chalcopyrite silver indium diselenide (I$\bar{4}$2d, #122), biaxial ε$_∥$ = -0.5%, (110) plane | HSE06 | calculated direct band gap 0.985 eV | strain energy 0.342 meV/atom | avg. in-plane stress (+ = tension) -0.392 GPa; vs experiment: unstrained AgInSe2 (I-42d): band gap 1.18 eV
Sc$_2$Sb$_2$Se$_3$Te$_3$ (Pm, #6), under 2 GPa pressure | HSEsol | calculated direct band gap 0.648 eV
Mg$_2$AuAlTe$_4$ (I$\bar{4}$2m, #121) | WC | calculated direct band gap 1.153 eV
Ga$_5$N$_2$P$_2$As (Imm2, #44), -1% [010] uniaxial strain | GW (G0W0@r2SCAN) | calculated direct band gap 1.354 eV
tristrontium aluminate (I4/mmm, #139), +2.4% equibiaxial strain in (100), other strain components zero | PBEsol+D3(BJ) | calculated direct band gap 2.082 eV; vs experiment: unstrained Sr3Al2O6 (Pa-3): band gap 6.3 eV
KHg$_2$Cl$_5$ (Immm, #71) | DSH | calculated direct band gap 3.289 eV
C$_{12}$H$_4$P$_2$Se$_2$ (P$\bar{1}$, #2) | SCAN0 | calculated direct band gap 2.005 eV
Bi$_2$Si$_2$O$_7$ (C2/m, #12), biaxial ε$_∥$ = -0.5%, (001) plane | evGW0@r2SCAN | calculated direct band gap 4.132 eV
LiBaPb$_3$B$_3$N$_6$ (R$\bar{3}$m, #166) | r2SCAN | calculated direct band gap 1.582 eV
Ta4Os2NiPdSn4 (I-4), +3% biaxial strain in the (001) plane, other dimensions held | PBEsol | calculated direct band gap 0.817 eV
Rb2TeO2F4 (I4/m), -0.75% uniaxial strain along [100] | r2SCAN | calculated direct band gap 4.016 eV
PbCu2TiS4 (I222), at 3 GPa | mBJ | calculated direct band gap 0.303 eV
Ba$_3$HfMn$_2$O$_9$ (P$\bar{3}$m1, #164), [0001], [11$\bar{2}$0] shear strain component = +4.5% | PBEsol | calculated direct band gap 1.276 eV
CuNCO (Cmcm) | GW (G0W0@r2SCAN) | calculated direct band gap 3.242 eV
CaInBr$_3$ (Pnma, #62) | PBEsol | calculated direct band gap 2.629 eV
Ga$_2$AlB$_2$N$_5$ (R3m, #160) | HSE06 | calculated direct band gap 4.628 eV
AlAsSSe$_3$ (P1, #1) | QSGW | calculated direct band gap 3.075 eV
MgTl$_2$CdF$_6$ (P4/mmm, #123), under 3 GPa pressure | MS0 | calculated direct band gap 4.212 eV
Al$_2$B$_4$PAs$_5$ (Cm, #8) | r2SCAN | calculated direct band gap 0.910 eV
Cs$_2$TeCl$_4$Br$_2$ (I4/mmm, #139) | r2SCAN | calculated direct band gap 2.803 eV
Cs$_2$NaYbCl$_6$ (Fm$\bar{3}$m, #225), biaxial ε$_∥$ = +2.4%, (001) plane | rSCAN (remark: 4f levels left out) | calculated direct band gap 5.970 eV
TlZnI$_3$ (C2/m, #12) | HSEsol | calculated direct band gap 3.627 eV | median energy of optical transitions 6.129 eV
Pt3SeS5 (R3) | HSE06+D3(BJ) | calculated direct band gap 1.505 eV
AuCd2AlTe4 (I-42m) | r2SCAN | calculated direct band gap 0.899 eV